DFT results

Crystal  System  Functional  Remark  Result
clean TiN(100)  band of the rock of CH3 bonded to Si (mixed with the antisymmetric Si-C stretch of CH3 bonded to Si; the 2nd highest in wavenumber of 3 such; one mode per cell) at the reacting site after the step SiMe3Cl → SiMe3* + Cl*, slab model with a cell area of 1.2 nm²  rev-vdW-DF2  not checked against measurements; the product may have lower forms  per-cell infrared absorption intensity for light polarized normal to the surface 1.2 km/mol
SiO2 on Si(001) under 1.5% biaxial tension  Si atom (bonded to 3 Si at 2.37 to 2.48 Å; 2.1 Å from the defect's centre; 8.6 Å into the Si from the interface) at a Si vacancy (charge +1; spin moment 1 μB; 7.6 Å into the Si from the interface) in a stack  HSE06 ΔSCF  atoms' shifts narrowly missed their lab check; one small model of the interface; the mean of any spin-split line; the frozen core made Si's shifts 12% too large in test molecules  ΔE_B(Si 2p) referenced to the mean E_B inside the Si without the defect 0.55 eV